DFT results

| compound | symmetry | functional | energy relative to the P42/mcm structure [meV/atom] |
|---|---|---|---|
| Y2O3 (yttrium oxide) | P4_2/nnm | PBEsol | 142.5 |